DFT results

freestanding nanosheet of polar Pmn2_1-phase HfO$_2$ with (100) faces and 5 cation layers, indices defined for lattice constants 3.4, 5.1, 3.8 Å, nothing adsorbed by r2SCAN+rVV10 (remark: not checked against measurements) → E$_{surf}$ (mean of both faces) 2.3 J m-2, ΔE vs. bulk monoclinic (P21/c) 1209.9 meV per cation, E(parent bulk) − E(monoclinic P21/c bulk) 109.9 meV per cation, magnitude of the vacuum potential step across the slab 0.00 eV
unsupported (001) nanosheet comprising 5 cationic layers of antipolar Pbca-ZrO$_2$, indices defined for lattice constants 10.1, 5.3, 5.1 Å, nothing adsorbed by PBEsol on r2SCAN+rVV10 geometries (remark: not checked against measurements) → E$_{surf}$ (mean of both faces) 1.7 J m-2, ΔE vs. bulk monoclinic (P21/c) 598.3 meV per cation, E(parent bulk) − E(monoclinic P21/c bulk) 41.0 meV per cation, magnitude of the vacuum potential step across the slab 0.00 eV